First-principles data

When an Y monomer on Ru(10-10) is calculated with DFT-PBEsol, the distance to the nearest Ru atom (at its lowest site) is 2.52 Å, the height above the clean surface's outermost atom (at its lowest site) is 1.74 Å, the Bader charge (at its lowest site) is 1.36 e and the magnitude of its Hirshfeld spin moment (at its lowest site) is 0.00 μB.